{"formula": "O2Sn3Sr9", "sg": "No. 164", "case": "Sn-site Ge (Ge_Sn) (site 2 of 2), on 1 of 6 sublattice sites", "xc": "vdW-DF2", "remark": "doubtful: it includes the strain energy of another functional's geometry", "substitution energy [eV]": 0.49}
{"formula": "HfTi2C2N", "sg": "P3m1", "xc": "DFT (PBEsol)", "calculated band gap [eV]": 0.00}